DFT results

| Compound | Symmetry | System | Method | Remark | E_vac − E_VBM [eV] |
|---|---|---|---|---|---|
| SnSe3 | P21/m | (100) surface, 16.8 Å film | rev-vdW-DF2 | - | 4.71 |
| Bi2SSe2 | R3m | nanosheet, 2 layers | rVV10 | doubtful | 6.32 |
| V2CdBr6 (vanadium cadmium bromide) | - | Hf_V defect in a sheet, 1 in 10 | vdW-DF-cx | doubtful | 3.86 |
| C3NH5Br | - | I_Br defect in a sheet, 16.7% I | r2SCAN | doubtful | 6.70 |
| Na2TiO3 (sodium titanium oxide) | C2/c | (001)-oriented surface, 10.0 Å film | r2SCAN | - | 5.34 |
| MgCdSSe(110) slab | P4/mmm | 13.6 Å film | HISS | doubtful: this k-mesh is coarse for a metal | 5.56 |
| InAl2AsSb2(100) slab | Imm2 | 10.8 Å film | r2SCAN | - | 5.24 |
| ReTe2 (rhenium telluride) | P-1 | nanosheet, 2 layers | LDA | - | 4.72 |